## WTiTlO₅F [Ima2]
DFT-r2SCAN results
formation energy relative to the convex hull: 22 meV per atom
cohesion energy: 5.88 eV per atom
theoretical density: 6.52 g/cc
formation energy with SOC: -2.541 eV per atom

## Al₁₃Fe₃ [R3c]
DFT-r2SCAN results
minimum Fe–Al interatomic distance: 2.44 Å

## Mn₄MgO₈ [Pc]
r²SCAN+U results
electron DOS effective mass: 0.72 mₑ
conduction-band effective DOS at 300 K: 1.5e+19 per cm³
CB1–CB2 separation within the CBM spin channel: 0.10 eV
exchange splitting between the conduction band minima of the two spin channels: 0.13 eV
hole effective mass mh*: 2.1 mₑ
hole DOS mass mdh: 1.4 mₑ

## IrRuCoW [Pmmm]
DFT-r2SCAN results
average QTAIM atomic volume of W: 12.8 Å^3
average QTAIM atomic volume of Co: 10.4 Å^3
average QTAIM atomic volume of Ru: 14.1 Å^3
average QTAIM atomic volume of Ir: 16.5 Å^3